Relaxed structures from a DFT study of Li at the Σ9 (114)[1-10] symmetric tilt grain boundary in bcc Mo

They can include metastable forms and reference structures, such as a clean host or a free molecule. Learned potentials proposed many of the starting structures, and made any amorphous part.

A periodic cell (LiMo143), relaxed in r2SCAN with the first 20 atoms held:
144
Lattice="8.9117 0 0 0 9.4523 0 0 0 27.2938" pbc="T T T"
Mo 1.114 3.699 0.082
Mo 5.57 3.699 0.082
Mo 3.342 8.425 0.082
Mo 7.798 8.425 0.082
Mo 1.114 1.07 0.304
Mo 5.57 1.07 0.304
Mo 3.342 5.796 0.304
Mo 7.798 5.796 0.304
Mo 3.342 3.192 1.466
Mo 7.798 3.192 1.466
Mo 1.114 7.918 1.466
Mo 5.57 7.918 1.466
Mo 3.342 0.528 25.355
Mo 7.798 0.528 25.355
Mo 1.114 5.255 25.355
Mo 5.57 5.255 25.355
Mo 3.342 3.078 26.033
Mo 7.798 3.078 26.033
Mo 1.114 7.804 26.033
Mo 5.57 7.804 26.033
Mo 3.342 0.625 2.089
Mo 7.799 0.625 2.089
Mo 1.114 5.351 2.089
Mo 5.57 5.352 2.088
Mo 1.115 2.662 2.864
Mo 5.572 2.662 2.862
Mo 3.343 7.388 2.861
Mo 7.8 7.387 2.861
Mo 1.116 0.061 3.557
Mo 5.571 0.06 3.558
Mo 3.344 4.787 3.559
Mo 7.799 4.787 3.558
Mo 3.343 2.13 4.351
Mo 7.799 2.13 4.351
Mo 1.115 6.857 4.352
Mo 5.571 6.855 4.351
Mo 1.115 4.255 5.05
Mo 5.571 4.253 5.051
Mo 3.344 8.981 5.05
Mo 7.8 8.981 5.051
Mo 1.116 1.622 5.817
Mo 5.572 1.625 5.815
Mo 3.344 6.35 5.814
Mo 7.798 6.35 5.814
Mo 3.342 3.734 6.529
Mo 7.8 3.734 6.529
Mo 1.115 8.46 6.528
Mo 5.571 8.461 6.528
Mo 3.343 1.089 7.322
Mo 7.798 1.09 7.322
Mo 1.115 5.816 7.323
Mo 5.571 5.816 7.325
Mo 1.115 3.203 8.024
Mo 5.57 3.204 8.028
Mo 3.339 7.93 8.026
Mo 7.801 7.93 8.027
Mo 1.114 0.578 8.787
Mo 5.57 0.575 8.777
Mo 3.34 5.302 8.778
Mo 7.801 5.302 8.778
Mo 3.345 2.699 9.5
Mo 7.797 2.699 9.5
Mo 1.115 7.421 9.495
Mo 5.571 7.421 9.499
Mo 3.341 0.031 10.284
Mo 7.8 0.031 10.285
Mo 1.115 4.761 10.291
Mo 5.571 4.761 10.304
Mo 5.572 2.144 10.987
Mo 1.115 2.153 11.003
Mo 3.342 6.886 10.988
Mo 7.802 6.887 10.989
Mo 3.371 4.199 11.699
Mo 7.771 4.199 11.7
Mo 1.116 8.912 11.726
Mo 5.571 8.923 11.706
Mo 3.352 1.628 12.382
Mo 7.792 1.628 12.382
Mo 1.116 6.364 12.384
Mo 5.572 6.385 12.386
Mo 1.117 0.979 13.738
Mo 5.572 1.004 13.729
Li 1.115 3.722 13.718
Mo 3.355 5.768 13.74
Mo 7.789 5.768 13.74
Mo 5.567 3.635 13.867
Mo 3.324 8.383 13.918
Mo 7.812 8.382 13.919
Mo 3.345 1.555 15.111
Mo 7.795 1.554 15.111
Mo 1.115 6.275 15.128
Mo 5.57 6.299 15.106
Mo 1.113 8.829 15.731
Mo 3.365 4.128 15.775
Mo 7.774 4.127 15.774
Mo 5.569 8.842 15.753
Mo 1.114 2.084 16.493
Mo 5.569 2.062 16.506
Mo 3.341 6.795 16.522
Mo 7.798 6.795 16.522
Mo 1.114 4.675 17.217
Mo 5.57 4.668 17.186
Mo 3.34 9.398 17.202
Mo 7.798 9.398 17.203
Mo 3.345 2.608 18.001
Mo 7.795 2.609 18.001
Mo 1.114 7.331 18.006
Mo 5.57 7.33 17.999
Mo 1.113 0.485 18.694
Mo 5.569 0.479 18.704
Mo 3.338 5.208 18.717
Mo 7.801 5.208 18.716
Mo 1.114 3.103 19.467
Mo 5.57 3.106 19.462
Mo 3.338 7.835 19.468
Mo 7.801 7.835 19.468
Mo 3.342 0.995 20.175
Mo 7.798 0.994 20.175
Mo 1.114 5.722 20.178
Mo 5.57 5.72 20.171
Mo 3.342 3.638 20.974
Mo 7.799 3.638 20.974
Mo 1.115 8.364 20.973
Mo 5.571 8.366 20.971
Mo 1.114 1.522 21.676
Mo 5.57 1.524 21.677
Mo 3.344 6.251 21.683
Mo 7.796 6.251 21.683
Mo 1.115 4.146 22.432
Mo 5.57 4.145 22.432
Mo 3.342 8.874 22.431
Mo 7.798 8.874 22.431
Mo 3.341 2.023 23.149
Mo 7.798 2.024 23.149
Mo 1.114 6.751 23.148
Mo 5.57 6.751 23.147
Mo 3.343 4.684 23.94
Mo 7.798 4.684 23.939
Mo 1.115 9.41 23.94
Mo 5.57 9.409 23.937
Mo 1.115 2.56 24.647
Mo 5.571 2.559 24.649
Mo 3.343 7.286 24.651
Mo 7.799 7.286 24.65

A periodic cell (LiMo143), relaxed in r2SCAN with the first 20 atoms held:
144
Lattice="8.9117 0 0 0 9.4523 0 0 0 27.2938" pbc="T T T"
Mo 1.114 3.699 0.082
Mo 5.57 3.699 0.082
Mo 3.342 8.425 0.082
Mo 7.798 8.425 0.082
Mo 1.114 1.07 0.304
Mo 5.57 1.07 0.304
Mo 3.342 5.796 0.304
Mo 7.798 5.796 0.304
Mo 3.342 3.192 1.466
Mo 7.798 3.192 1.466
Mo 1.114 7.918 1.466
Mo 5.57 7.918 1.466
Mo 3.342 0.528 25.355
Mo 7.798 0.528 25.355
Mo 1.114 5.255 25.355
Mo 5.57 5.255 25.355
Mo 3.342 3.078 26.033
Mo 7.798 3.078 26.033
Mo 1.114 7.804 26.033
Mo 5.57 7.804 26.033
Mo 3.342 0.62 2.099
Mo 7.797 0.62 2.1
Mo 1.113 5.343 2.102
Mo 5.57 5.344 2.099
Mo 1.115 2.653 2.874
Mo 5.571 2.654 2.874
Mo 3.341 7.379 2.871
Mo 7.799 7.379 2.871
Mo 1.114 0.049 3.572
Mo 5.57 0.049 3.57
Mo 3.342 4.775 3.571
Mo 7.799 4.775 3.571
Mo 3.341 2.116 4.362
Mo 7.798 2.115 4.361
Mo 1.114 6.843 4.361
Mo 5.569 6.842 4.362
Mo 1.114 4.235 5.072
Mo 5.57 4.235 5.068
Mo 3.34 8.962 5.067
Mo 7.8 8.962 5.067
Mo 1.113 1.602 5.839
Mo 5.569 1.599 5.837
Mo 3.342 6.328 5.836
Mo 7.797 6.328 5.836
Mo 3.342 3.711 6.55
Mo 7.795 3.711 6.549
Mo 1.113 8.436 6.553
Mo 5.569 8.441 6.55
Mo 3.337 1.067 7.341
Mo 7.8 1.067 7.34
Mo 1.112 5.788 7.336
Mo 5.569 5.792 7.34
Mo 1.112 3.169 8.068
Mo 5.568 3.174 8.053
Mo 3.338 7.905 8.055
Mo 7.798 7.906 8.054
Mo 1.111 0.542 8.829
Mo 5.567 0.545 8.822
Mo 3.336 5.265 8.818
Mo 7.799 5.265 8.818
Mo 3.334 2.659 9.531
Mo 7.801 2.66 9.53
Mo 1.112 7.385 9.521
Mo 5.568 7.385 9.512
Mo 3.337 0.003 10.317
Mo 7.798 0.003 10.317
Mo 1.112 4.724 10.309
Mo 5.567 4.724 10.318
Mo 5.569 2.126 11.006
Mo 3.338 6.855 11.016
Mo 7.797 6.856 11.016
Mo 1.112 2.106 11.087
Mo 3.343 4.146 11.786
Mo 7.793 4.147 11.786
Mo 1.111 8.896 11.847
Mo 5.568 8.884 11.76
Mo 3.335 1.57 12.431
Mo 7.801 1.57 12.431
Mo 1.112 6.304 12.388
Mo 5.568 6.333 12.397
Mo 3.247 8.485 13.549
Mo 7.886 8.483 13.549
Mo 1.111 3.742 13.685
Mo 5.567 3.686 13.66
Mo 5.569 1.046 13.763
Li 1.112 1.115 13.758
Mo 3.342 5.772 13.754
Mo 7.796 5.773 13.754
Mo 3.338 1.602 15.08
Mo 7.798 1.601 15.08
Mo 1.113 6.36 15.098
Mo 5.569 6.351 15.112
Mo 3.337 4.149 15.717
Mo 7.798 4.149 15.718
Mo 1.113 8.909 15.683
Mo 5.568 8.879 15.764
Mo 1.111 2.091 16.418
Mo 5.568 2.123 16.495
Mo 3.339 6.845 16.477
Mo 7.796 6.846 16.477
Mo 1.112 4.709 17.172
Mo 5.567 4.712 17.178
Mo 3.337 9.434 17.165
Mo 7.799 9.434 17.164
Mo 3.333 2.64 17.965
Mo 7.804 2.64 17.966
Mo 1.112 7.374 17.97
Mo 5.569 7.369 17.988
Mo 1.112 0.515 18.68
Mo 5.568 0.519 18.685
Mo 3.337 5.239 18.681
Mo 7.8 5.239 18.681
Mo 1.113 3.132 19.428
Mo 5.569 3.136 19.445
Mo 3.338 7.864 19.438
Mo 7.798 7.864 19.438
Mo 3.337 1.02 20.147
Mo 7.801 1.02 20.146
Mo 1.112 5.743 20.153
Mo 5.569 5.747 20.155
Mo 3.343 3.659 20.953
Mo 7.796 3.659 20.953
Mo 1.114 8.385 20.952
Mo 5.569 8.389 20.955
Mo 1.113 1.544 21.662
Mo 5.569 1.542 21.665
Mo 3.342 6.269 21.662
Mo 7.797 6.27 21.661
Mo 1.113 4.164 22.412
Mo 5.57 4.164 22.418
Mo 3.34 8.889 22.417
Mo 7.798 8.889 22.418
Mo 3.341 2.037 23.135
Mo 7.798 2.036 23.135
Mo 1.114 6.763 23.138
Mo 5.569 6.762 23.138
Mo 3.341 4.692 23.93
Mo 7.799 4.693 23.931
Mo 1.114 9.42 23.929
Mo 5.57 9.419 23.932
Mo 1.115 2.567 24.642
Mo 5.57 2.567 24.642
Mo 3.342 7.292 24.64
Mo 7.799 7.292 24.64

A periodic cell (LiMo143), relaxed in r2SCAN with the first 20 atoms held:
144
Lattice="8.9117 0 0 0 9.4523 0 0 0 27.2938" pbc="T T T"
Mo 1.114 3.699 0.082
Mo 5.57 3.699 0.082
Mo 3.342 8.425 0.082
Mo 7.798 8.425 0.082
Mo 1.114 1.07 0.304
Mo 5.57 1.07 0.304
Mo 3.342 5.796 0.304
Mo 7.798 5.796 0.304
Mo 3.342 3.192 1.466
Mo 7.798 3.192 1.466
Mo 1.114 7.918 1.466
Mo 5.57 7.918 1.466
Mo 3.342 0.528 25.355
Mo 7.798 0.528 25.355
Mo 1.114 5.255 25.355
Mo 5.57 5.255 25.355
Mo 3.342 3.078 26.033
Mo 7.798 3.078 26.033
Mo 1.114 7.804 26.033
Mo 5.57 7.804 26.033
Mo 3.342 0.619 2.091
Mo 7.798 0.619 2.092
Mo 1.113 5.344 2.09
Mo 5.57 5.345 2.09
Mo 1.114 2.651 2.864
Mo 5.571 2.65 2.864
Mo 3.342 7.377 2.863
Mo 7.798 7.377 2.863
Mo 1.114 0.046 3.562
Mo 5.571 0.046 3.562
Mo 3.342 4.772 3.562
Mo 7.798 4.773 3.562
Mo 3.342 2.111 4.35
Mo 7.798 2.112 4.35
Mo 1.114 6.839 4.349
Mo 5.57 6.838 4.349
Mo 1.115 4.232 5.051
Mo 5.57 4.231 5.051
Mo 3.343 8.957 5.053
Mo 7.798 8.957 5.053
Mo 1.113 1.596 5.82
Mo 5.57 1.596 5.82
Mo 3.342 6.323 5.82
Mo 7.797 6.322 5.821
Mo 3.341 3.704 6.531
Mo 7.798 3.704 6.533
Mo 1.114 8.431 6.533
Mo 5.569 8.431 6.534
Mo 3.341 1.056 7.319
Mo 7.797 1.056 7.32
Mo 1.113 5.784 7.315
Mo 5.569 5.784 7.315
Mo 1.113 3.165 8.028
Mo 5.569 3.165 8.028
Mo 3.341 7.891 8.03
Mo 7.797 7.892 8.029
Mo 1.112 0.529 8.8
Mo 5.569 0.529 8.8
Mo 3.341 5.257 8.797
Mo 7.797 5.254 8.799
Mo 3.341 2.647 9.499
Mo 7.797 2.65 9.507
Mo 1.113 7.372 9.503
Mo 5.569 7.372 9.503
Mo 1.11 4.719 10.281
Mo 5.572 4.719 10.281
Mo 3.341 9.44 10.287
Mo 7.797 9.438 10.292
Mo 1.112 2.11 10.985
Mo 5.57 2.109 10.985
Mo 3.342 6.835 10.993
Mo 7.798 6.837 10.988
Mo 3.342 4.143 11.748
Mo 7.798 4.146 11.762
Mo 1.113 8.866 11.759
Mo 5.572 8.866 11.759
Mo 3.342 1.559 12.382
Mo 7.798 1.584 12.391
Mo 1.099 6.285 12.395
Mo 5.587 6.285 12.395
Mo 1.176 3.673 13.47
Mo 5.506 3.673 13.47
Mo 7.795 8.338 13.514
Mo 3.34 8.387 13.534
Mo 1.103 1.038 13.775
Mo 5.585 1.038 13.775
Mo 3.344 5.761 13.767
Mo 7.801 5.755 13.785
Mo 7.799 1.527 15.132
Mo 3.343 1.622 15.106
Mo 1.12 6.341 15.133
Mo 5.569 6.339 15.133
Li 7.797 4.113 15.752
Mo 3.343 4.161 15.789
Mo 1.119 8.882 15.785
Mo 5.567 8.882 15.785
Mo 1.091 2.14 16.501
Mo 5.593 2.14 16.501
Mo 7.798 6.847 16.48
Mo 3.342 6.863 16.484
Mo 3.342 0.001 17.196
Mo 1.12 4.728 17.215
Mo 5.564 4.727 17.215
Mo 7.797 9.443 17.201
Mo 3.343 2.638 17.988
Mo 7.799 2.644 17.995
Mo 1.113 7.373 18.003
Mo 5.572 7.373 18.003
Mo 1.117 0.52 18.711
Mo 5.568 0.52 18.711
Mo 3.343 5.243 18.693
Mo 7.798 5.233 18.67
Mo 1.116 3.146 19.459
Mo 5.569 3.146 19.459
Mo 3.342 7.861 19.456
Mo 7.799 7.867 19.461
Mo 3.342 1.024 20.168
Mo 7.798 1.026 20.166
Mo 1.108 5.753 20.179
Mo 5.577 5.753 20.178
Mo 3.343 3.665 20.96
Mo 7.799 3.663 20.969
Mo 1.112 8.394 20.972
Mo 5.573 8.394 20.971
Mo 1.116 1.55 21.677
Mo 5.57 1.55 21.677
Mo 3.343 6.272 21.664
Mo 7.799 6.27 21.659
Mo 1.114 4.168 22.428
Mo 5.571 4.168 22.427
Mo 3.342 8.892 22.426
Mo 7.798 8.892 22.429
Mo 3.343 2.041 23.142
Mo 7.798 2.041 23.14
Mo 1.115 6.764 23.15
Mo 5.57 6.765 23.15
Mo 3.343 4.694 23.936
Mo 7.799 4.693 23.936
Mo 1.116 9.424 23.939
Mo 5.57 9.423 23.938
Mo 1.114 2.567 24.649
Mo 5.571 2.567 24.649
Mo 3.343 7.292 24.644
Mo 7.799 7.292 24.64

A periodic cell (LiMo143), relaxed in r2SCAN with the first 20 atoms held:
144
Lattice="8.9117 0 0 0 9.4523 0 0 0 27.2938" pbc="T T T"
Mo 1.114 3.699 0.082
Mo 5.57 3.699 0.082
Mo 3.342 8.425 0.082
Mo 7.798 8.425 0.082
Mo 1.114 1.07 0.304
Mo 5.57 1.07 0.304
Mo 3.342 5.796 0.304
Mo 7.798 5.796 0.304
Mo 3.342 3.192 1.466
Mo 7.798 3.192 1.466
Mo 1.114 7.918 1.466
Mo 5.57 7.918 1.466
Mo 3.342 0.528 25.355
Mo 7.798 0.528 25.355
Mo 1.114 5.255 25.355
Mo 5.57 5.255 25.355
Mo 3.342 3.078 26.033
Mo 7.798 3.078 26.033
Mo 1.114 7.804 26.033
Mo 5.57 7.804 26.033
Mo 3.342 0.617 2.091
Mo 7.797 0.616 2.091
Mo 1.112 5.344 2.092
Mo 5.571 5.345 2.092
Mo 1.113 2.648 2.857
Mo 5.572 2.649 2.858
Mo 3.342 7.372 2.868
Mo 7.798 7.376 2.865
Mo 1.115 0.046 3.562
Mo 5.569 0.046 3.562
Mo 3.342 4.769 3.562
Mo 7.798 4.771 3.563
Mo 3.342 2.107 4.355
Mo 7.798 2.111 4.357
Mo 1.115 6.839 4.353
Mo 5.57 6.839 4.354
Mo 3.342 8.957 5.048
Mo 1.119 4.233 5.053
Mo 5.566 4.233 5.054
Mo 7.798 8.959 5.057
Mo 1.119 1.599 5.812
Mo 5.565 1.598 5.811
Mo 3.342 6.325 5.832
Mo 7.798 6.321 5.821
Mo 3.342 3.708 6.533
Mo 7.797 3.699 6.532
Mo 1.112 8.433 6.533
Mo 5.571 8.433 6.533
Mo 3.341 1.048 7.34
Mo 7.798 1.053 7.324
Mo 1.111 5.774 7.32
Mo 5.571 5.774 7.32
Mo 1.11 3.16 8.029
Mo 5.573 3.16 8.029
Mo 3.341 7.882 8.012
Mo 7.798 7.878 8.025
Mo 1.093 0.531 8.775
Mo 5.59 0.532 8.774
Mo 3.342 5.247 8.799
Mo 7.797 5.263 8.8
Mo 3.342 2.648 9.496
Mo 7.798 2.653 9.501
Mo 1.145 7.392 9.505
Mo 5.538 7.392 9.505
Li 3.342 9.445 10.23
Mo 1.11 4.708 10.286
Mo 5.575 4.708 10.285
Mo 7.798 9.437 10.277
Mo 1.144 2.081 10.972
Mo 5.541 2.082 10.972
Mo 3.342 6.812 10.994
Mo 7.798 6.826 10.977
Mo 7.8 4.121 11.749
Mo 1.102 8.855 11.75
Mo 3.344 4.136 11.759
Mo 5.584 8.855 11.75
Mo 3.344 1.593 12.393
Mo 7.799 1.569 12.373
Mo 1.113 6.288 12.373
Mo 5.574 6.288 12.372
Mo 3.343 8.413 13.466
Mo 7.799 8.396 13.45
Mo 1.129 3.662 13.59
Mo 5.553 3.661 13.598
Mo 7.801 5.76 13.746
Mo 1.121 1.026 13.752
Mo 5.572 1.026 13.752
Mo 3.345 5.769 13.761
Mo 3.345 1.613 15.102
Mo 7.801 1.611 15.099
Mo 1.115 6.361 15.102
Mo 5.574 6.361 15.102
Mo 3.343 4.171 15.756
Mo 7.799 4.169 15.759
Mo 1.12 8.899 15.779
Mo 5.568 8.899 15.779
Mo 1.116 2.131 16.484
Mo 5.57 2.131 16.485
Mo 3.343 6.858 16.489
Mo 7.799 6.861 16.482
Mo 3.343 0.001 17.204
Mo 7.799 0.003 17.195
Mo 1.114 4.729 17.186
Mo 5.572 4.728 17.186
Mo 3.343 2.658 17.985
Mo 7.799 2.658 17.984
Mo 1.114 7.385 17.99
Mo 5.573 7.386 17.99
Mo 1.115 0.531 18.707
Mo 5.572 0.531 18.707
Mo 3.343 5.254 18.701
Mo 7.799 5.254 18.7
Mo 1.115 3.147 19.454
Mo 5.571 3.147 19.454
Mo 3.343 7.874 19.455
Mo 7.799 7.873 19.455
Mo 3.342 1.032 20.166
Mo 7.798 1.031 20.164
Mo 1.115 5.756 20.163
Mo 5.57 5.756 20.163
Mo 3.343 3.67 20.965
Mo 7.799 3.671 20.965
Mo 1.115 8.396 20.968
Mo 5.571 8.396 20.968
Mo 1.115 1.554 21.676
Mo 5.571 1.554 21.676
Mo 3.343 6.279 21.674
Mo 7.799 6.279 21.674
Mo 1.115 4.171 22.424
Mo 5.571 4.171 22.424
Mo 3.343 8.896 22.427
Mo 7.799 8.896 22.426
Mo 3.342 2.043 23.144
Mo 7.799 2.042 23.144
Mo 1.114 6.768 23.143
Mo 5.571 6.768 23.144
Mo 3.343 4.698 23.936
Mo 7.799 4.697 23.936
Mo 1.115 9.423 23.938
Mo 5.571 9.423 23.938
Mo 1.115 2.569 24.646
Mo 5.571 2.569 24.646
Mo 3.343 7.295 24.648
Mo 7.799 7.295 24.647

A periodic cell (LiMo143), relaxed in r2SCAN with the first 20 atoms held:
144
Lattice="8.9117 0 0 0 9.4523 0 0 0 27.2938" pbc="T T T"
Mo 1.114 3.699 0.082
Mo 5.57 3.699 0.082
Mo 3.342 8.425 0.082
Mo 7.798 8.425 0.082
Mo 1.114 1.07 0.304
Mo 5.57 1.07 0.304
Mo 3.342 5.796 0.304
Mo 7.798 5.796 0.304
Mo 3.342 3.192 1.466
Mo 7.798 3.192 1.466
Mo 1.114 7.918 1.466
Mo 5.57 7.918 1.466
Mo 3.342 0.528 25.355
Mo 7.798 0.528 25.355
Mo 1.114 5.255 25.355
Mo 5.57 5.255 25.355
Mo 3.342 3.078 26.033
Mo 7.798 3.078 26.033
Mo 1.114 7.804 26.033
Mo 5.57 7.804 26.033
Mo 3.342 0.625 2.094
Mo 7.798 0.627 2.089
Mo 1.115 5.354 2.09
Mo 5.569 5.353 2.09
Mo 1.115 2.663 2.863
Mo 5.571 2.664 2.863
Mo 3.344 7.39 2.869
Mo 7.799 7.389 2.871
Mo 1.116 0.065 3.559
Mo 5.571 0.066 3.559
Mo 3.343 4.789 3.562
Mo 7.799 4.789 3.56
Mo 1.116 6.86 4.349
Mo 5.569 6.86 4.348
Mo 3.343 2.134 4.356
Mo 7.799 2.134 4.357
Mo 1.115 4.26 5.052
Mo 5.571 4.26 5.053
Mo 3.343 8.984 5.057
Mo 7.799 8.985 5.052
Mo 1.116 1.632 5.819
Mo 5.57 1.631 5.819
Mo 7.799 6.35 5.835
Mo 3.343 6.352 5.832
Mo 3.342 3.741 6.541
Mo 7.799 3.739 6.533
Mo 1.111 8.469 6.529
Mo 5.573 8.468 6.529
Mo 3.342 1.095 7.326
Mo 7.798 1.097 7.326
Mo 1.108 5.824 7.314
Mo 5.577 5.825 7.314
Mo 1.115 3.216 8.031
Mo 5.569 3.216 8.031
Mo 3.341 7.93 8.035
Mo 7.798 7.936 8.03
Mo 1.115 0.583 8.783
Mo 5.567 0.583 8.782
Mo 3.342 5.303 8.803
Mo 7.798 5.296 8.823
Mo 3.342 2.69 9.509
Mo 7.798 2.698 9.499
Mo 1.113 7.426 9.493
Mo 5.571 7.426 9.493
Mo 7.798 0.043 10.287
Mo 3.341 0.051 10.292
Mo 1.118 4.779 10.276
Mo 5.566 4.778 10.276
Mo 1.09 2.187 10.994
Mo 5.596 2.187 10.993
Mo 3.344 6.908 11.011
Mo 7.798 6.892 11.014
Li 7.798 4.15 11.726
Mo 3.343 4.194 11.7
Mo 1.117 8.919 11.696
Mo 5.569 8.919 11.696
Mo 3.344 1.646 12.39
Mo 7.799 1.567 12.369
Mo 1.12 6.374 12.363
Mo 5.569 6.373 12.363
Mo 1.103 1.026 13.716
Mo 5.584 1.027 13.716
Mo 7.802 5.747 13.703
Mo 3.343 5.754 13.724
Mo 1.175 3.655 14.009
Mo 5.507 3.657 14.015
Mo 7.793 8.323 13.983
Mo 3.34 8.377 13.965
Mo 3.341 1.526 15.111
Mo 7.797 1.546 15.104
Mo 1.096 6.251 15.096
Mo 5.586 6.25 15.096
Mo 3.34 4.103 15.737
Mo 7.796 4.105 15.723
Mo 1.112 8.826 15.732
Mo 5.569 8.826 15.731
Mo 1.111 2.061 16.509
Mo 5.57 2.061 16.508
Mo 3.341 6.785 16.502
Mo 7.796 6.788 16.505
Mo 1.109 4.665 17.207
Mo 5.572 4.665 17.208
Mo 3.341 9.387 17.204
Mo 7.797 9.385 17.201
Mo 3.341 2.592 17.996
Mo 7.797 2.595 17.99
Mo 1.113 7.316 17.992
Mo 5.569 7.316 17.992
Mo 1.113 0.467 18.694
Mo 5.57 0.467 18.695
Mo 3.341 5.194 18.696
Mo 7.797 5.193 18.693
Mo 1.114 3.096 19.462
Mo 5.569 3.096 19.462
Mo 3.341 7.821 19.461
Mo 7.797 7.823 19.461
Mo 3.342 0.985 20.175
Mo 7.798 0.985 20.175
Mo 1.114 5.712 20.177
Mo 5.569 5.712 20.177
Mo 3.342 3.629 20.97
Mo 7.798 3.629 20.968
Mo 1.114 8.356 20.967
Mo 5.57 8.356 20.967
Mo 1.113 1.516 21.675
Mo 5.57 1.516 21.676
Mo 3.342 6.243 21.675
Mo 7.798 6.242 21.674
Mo 1.115 4.141 22.43
Mo 5.57 4.141 22.43
Mo 3.342 8.867 22.429
Mo 7.798 8.867 22.429
Mo 3.342 2.02 23.147
Mo 7.798 2.02 23.148
Mo 1.114 6.747 23.148
Mo 5.57 6.747 23.148
Mo 3.343 4.68 23.935
Mo 7.798 4.681 23.935
Mo 1.114 9.406 23.936
Mo 5.571 9.405 23.935
Mo 1.115 2.557 24.645
Mo 5.57 2.557 24.646
Mo 3.343 7.282 24.647
Mo 7.799 7.282 24.648

A periodic cell (LiMo143), relaxed in r2SCAN with the first 20 atoms held:
144
Lattice="8.9117 0 0 0 9.4523 0 0 0 27.2938" pbc="T T T"
Mo 1.114 3.699 0.082
Mo 5.57 3.699 0.082
Mo 3.342 8.425 0.082
Mo 7.798 8.425 0.082
Mo 1.114 1.07 0.304
Mo 5.57 1.07 0.304
Mo 3.342 5.796 0.304
Mo 7.798 5.796 0.304
Mo 3.342 3.192 1.466
Mo 7.798 3.192 1.466
Mo 1.114 7.918 1.466
Mo 5.57 7.918 1.466
Mo 3.342 0.528 25.355
Mo 7.798 0.528 25.355
Mo 1.114 5.255 25.355
Mo 5.57 5.255 25.355
Mo 3.342 3.078 26.033
Mo 7.798 3.078 26.033
Mo 1.114 7.804 26.033
Mo 5.57 7.804 26.033
Mo 3.342 0.618 2.1
Mo 7.798 0.617 2.098
Mo 1.114 5.343 2.093
Mo 5.569 5.343 2.093
Mo 1.116 2.651 2.869
Mo 5.57 2.651 2.869
Mo 3.343 7.374 2.863
Mo 7.798 7.376 2.866
Mo 1.116 0.045 3.566
Mo 5.57 0.045 3.566
Mo 3.343 4.771 3.576
Mo 7.799 4.77 3.569
Mo 3.342 2.112 4.355
Mo 7.799 2.109 4.356
Mo 1.115 6.836 4.354
Mo 5.57 6.836 4.354
Mo 1.114 4.23 5.057
Mo 5.572 4.229 5.057
Mo 3.343 8.954 5.067
Mo 7.799 8.957 5.058
Mo 1.115 1.597 5.828
Mo 5.57 1.597 5.828
Mo 3.343 6.317 5.825
Mo 7.798 6.322 5.828
Mo 7.798 3.705 6.547
Mo 1.117 8.432 6.541
Mo 5.567 8.432 6.541
Mo 3.342 3.695 6.559
Mo 3.342 1.06 7.319
Mo 7.798 1.057 7.331
Mo 1.121 5.786 7.327
Mo 5.563 5.786 7.327
Mo 1.12 3.168 8.036
Mo 5.563 3.168 8.035
Mo 7.797 7.892 8.038
Mo 3.341 7.897 8.058
Mo 1.113 0.535 8.803
Mo 5.569 0.536 8.803
Mo 3.341 5.253 8.81
Mo 7.797 5.251 8.808
Mo 7.798 2.648 9.506
Mo 1.105 7.369 9.506
Mo 5.577 7.369 9.507
Mo 3.341 2.624 9.584
Mo 1.114 4.716 10.302
Mo 5.569 4.715 10.301
Mo 3.341 9.419 10.258
Mo 7.798 9.437 10.296
Mo 1.094 2.11 10.999
Mo 5.59 2.111 10.998
Mo 3.342 6.825 11.003
Mo 7.798 6.855 10.996
Mo 5.541 8.886 11.749
Mo 3.342 4.143 11.782
Mo 7.798 4.155 11.764
Mo 1.144 8.886 11.751
Li 3.342 1.51 12.343
Mo 7.798 1.579 12.382
Mo 1.105 6.31 12.387
Mo 5.58 6.309 12.387
Mo 1.123 3.68 13.51
Mo 5.559 3.679 13.513
Mo 7.796 8.408 13.579
Mo 1.118 1.039 13.738
Mo 5.569 1.037 13.736
Mo 3.337 8.425 13.744
Mo 3.344 5.779 13.753
Mo 7.799 5.776 13.767
Mo 3.343 1.64 15.022
Mo 7.798 1.629 15.103
Mo 1.117 6.348 15.116
Mo 5.568 6.35 15.115
Mo 3.342 4.172 15.738
Mo 1.113 8.902 15.733
Mo 5.569 8.902 15.735
Mo 7.797 4.171 15.769
Mo 1.124 2.134 16.469
Mo 5.558 2.134 16.469
Mo 3.341 6.849 16.494
Mo 7.796 6.863 16.493
Mo 3.341 0 17.159
Mo 7.797 0.002 17.186
Mo 1.112 4.724 17.194
Mo 5.57 4.724 17.194
Mo 3.342 2.649 17.959
Mo 7.797 2.654 17.98
Mo 1.117 7.385 17.985
Mo 5.567 7.385 17.986
Mo 1.115 0.528 18.688
Mo 5.568 0.528 18.689
Mo 3.342 5.248 18.697
Mo 7.798 5.253 18.701
Mo 1.116 3.143 19.446
Mo 5.568 3.143 19.446
Mo 3.341 7.874 19.451
Mo 7.797 7.874 19.453
Mo 3.341 1.027 20.151
Mo 7.798 1.029 20.159
Mo 1.115 5.755 20.161
Mo 5.569 5.755 20.161
Mo 3.342 3.665 20.956
Mo 7.798 3.667 20.961
Mo 1.115 8.395 20.962
Mo 5.57 8.395 20.962
Mo 1.115 1.55 21.668
Mo 5.57 1.551 21.668
Mo 3.342 6.277 21.67
Mo 7.798 6.278 21.672
Mo 1.115 4.168 22.422
Mo 5.57 4.168 22.422
Mo 3.342 8.896 22.421
Mo 7.798 8.897 22.422
Mo 3.342 2.04 23.139
Mo 7.798 2.041 23.141
Mo 1.114 6.768 23.141
Mo 5.57 6.768 23.141
Mo 3.342 4.696 23.932
Mo 7.799 4.696 23.934
Mo 1.115 9.423 23.934
Mo 5.57 9.423 23.934
Mo 1.115 2.568 24.644
Mo 5.57 2.569 24.644
Mo 3.342 7.294 24.644
Mo 7.798 7.294 24.645
